Simulation summary

compound  space group  case  method  remark  result
monoclinic HfO$_2$  -  sulfur dopant on an oxygen site paired with a silicon dopant on a hafnium site, net charge 0, oxygen site of coordination number 4, defect symmetry C1  HSE06 at r2SCAN's lattice  -  interatomic distance d_Si–O from the defect Si, averaged over 2 adjacent O atoms 1.679 angstrom
amorphous GaZnO_x (Ga/Zn = 1/5)  -  O atom (neighbours Zn at 1.83 Å (which has 3 O), Zn at 2.00 Å (4 O), Zn at 2.01 Å (4 O), Zn at 2.18 Å (4 O); 2.49 Å from the defect) at an O vacancy (charge +1; the missing O was bonded to 4 Zn; nearest metals Zn at 2.0 Å, Zn at 2.0 Å, Zn at 2.1 Å, Zn at 2.2 Å and Zn at 2.8 Å)  HSE06 on r2SCAN geometries  not checked against measurements; a learned potential made the glass; it may ionize in a larger cell; this form is never the stable one in HSE06  ¹⁷O Fermi contact term -54.8 MHz; principal value of A(¹⁷O) with the smallest magnitude -48.8 MHz; ¹⁷O HFC tensor principal value of intermediate magnitude -49.1 MHz; ¹⁷O hyperfine principal value (largest in magnitude) -66.5 MHz
p(2×1)-O/Mo(110) (0.5 ML, threefold hollow)  -  P atom (bonded to 3 H, and to Mo of the surface) of intact adsorbed PH3, areal coverage of 0.89 per square nanometer  PBEsol ΔSCF on r2SCAN+rVV10 geometries  its lab check passed, but had no case like this  P 2p3/2 BE (vs. E$_F$, one-point calibration to experiment) 130.70 eV
rutile SnO$_2$  P4$_2$/mnm, tetragonal  gold dopant on a tin site, charge state +1, free-carrier scattering neglected, directionally averaged  r2SCAN + T-matrix and Boltzmann transport  this method missed its lab check on dopants that give free carriers; the defect's scattering is probably a little low  concentration of defects at which the phonon thermal conductivity at room temperature falls by 10% 5.6e+19 cm⁻³; concentration of defects at which the phonon thermal conductivity at room temperature falls by 50% 7.8e+20 cm⁻³
non-crystalline InGaZnO$_4$  -  O atom (bonded to 2 In and 1 Ga; to 3 In and 1 Ga without the defect; 3.47 Å from the defect) at interstitial H (charge -1; as a hydroxyl; nearest metals Ga at 2.4 Å, Ga at 2.6 Å, Zn at 2.9 Å, In at 2.9 Å and Zn at 3.0 Å)  HSE06 on r2SCAN geometries  such values missed their lab check; a learned potential made the glass; it may ionize in a larger cell; metals trap two of the electrons, and in HSE06 such forms are almost never as stable as charge +1; includes a lasting rearrangement of the glass  ¹⁷O C_Q 4.56 MHz
[VOF$_5$]3- (solvent: water)  -  octahedral coordination, spin doublet  ωB97M-V/SMD//B3LYP-D4 with 12 explicit outer waters  -  summed IAO partial charge of the outer waters -0.72 e
dissociation of SiCl$_3$OC(CH$_3$)(CHC(CH$_3$)(O))* into acac* and SiCl$_3$* on Si-terminated CoSi$_2$(111)  -  acac: acetylacetonate  rev-vdW-DF2  this method missed its lab check; DFT didn't follow the whole path  apparent activation energy relative to the gas-phase reactant 0.17 eV
H:Si$_{0.5}$Ge$_{0.5}$(100)-2×1 with both atoms of every dimer singly H-terminated  -  loss peak (mostly the Ge-H stretch of GeH bonded to Ge and two Si) in the infrared difference spectrum (after less before, reacting groups only, field normal to the surface, 20 cm-1 line width) of the step Si-H* + HfCl4 → Si-HfCl3* + HCl, computational cell 1.2 nm² in area  r2SCAN+rVV10  one random arrangement of the alloy; the product may have lower forms  harmonic frequency 2065 1/cm
bare (100) face of TiN  -  Si atom (bonded to H and 3 Cl, and to N of the surface) of intact adsorbed SiHCl3, areal coverage of 0.86 per square nanometer  r2SCAN ΔSCF on r2SCAN+rVV10 geometries  its lab check passed, but had no case like this; at best metastable, as a reacted form is lower  Si 2p3/2 BE (vs. E$_F$, one-point calibration to experiment) 101.94 eV
Σ5 (110)/(7-10)[001] asymmetric tilt grain boundary in diamond-cubic Si  -  -  DFT-PBEsol  not checked against measurements  GB energy 0.357 J m⁻²
C  Fd$\bar{3}$m, cubic  substitutional gadolinium atom, q = -1, no scattering by free electrons or holes  r2SCAN + T-matrix and Boltzmann transport  this method missed its lab check on dopants that give free carriers  concentration of defects at which the phonon thermal conductivity at room temperature falls by 10% 7e+17 cm⁻³; concentration of defects at which the phonon thermal conductivity at room temperature falls by 50% 1.3e+19 cm⁻³
H2 adsorbed on hydroxylated monoclinic ZrO2(-111), with 4.5 bridging OH per nm²  -  coverage 0.75 per nm², intact  HSE06-D3//r2SCAN+rVV10  not checked against measurements  adsorbate binding energy E$_b$ (more negative = stronger binding) -0.19 eV
θ-TaN  -  molybdenum dopant on a tantalum site  RPBE  not checked against measurements  relaxation volume -1.8 Å^3; rate of change of formation energy with (001) in-plane biaxial tensile strain 44 meV/%; slope of defect formation energy vs. axial tensile strain, uniaxial stress in the [100] direction 16 meV/%
adsorbed copper cluster of 6 atoms on clean MgO(100)  -  lowest-energy geometry found, no chemical reaction with the support  rev-vdW-DF2  the same calculation in r2SCAN+rVV10 missed its lab check  E$_b$/n relative to isolated adatoms (positive = attractive) 1.27 eV; E$_{detach}$ (one atom to an isolated adatom) 2.00 eV; formation energy per atom relative to the bulk metal 1.29 eV; binding energy per atom relative to free atoms (positive = bound) 2.31 eV; E$_{frag}$ (4 + 2 atoms, fragments adsorbed) 1.77 eV; E$_{frag}$ (3 + 3 atoms, fragments adsorbed) 2.59 eV
epitaxial Os strained to the in-plane lattice of Cu(100)  -  3 ML coverage  r2SCAN+rVV10  -  work function (WF) 5.55 eV; d$_{min}$(first layer–Cu_sub) 2.67 angstrom; Bader charge q per atom, first atomic layer -0.07 e; magnitude of the Hirshfeld spin moment per top-layer atom 0.00 μ_B; first moment of the top layer's d-projected DOS relative to E$_F$ -1.92 eV
V_S in free-standing monolayer 1T-ZrS$_2$  -  -  DFT-HSE06  a shallow level, mostly set by the cell's size; depends on the cell's size; such values missed their lab check  charge-state transition level (+2/+1) referenced to the VBM 1.50 eV; charge-state transition level (+2/+1) under the CBM 0.55 eV; ε(+2/+1) − E$_{vac}$ -5.61 eV; charge-state transition level (+1/0) referenced to the VBM 1.81 eV; charge-state transition level (+1/0) under the CBM 0.24 eV; ε(+1/0) − E$_{vac}$ -5.30 eV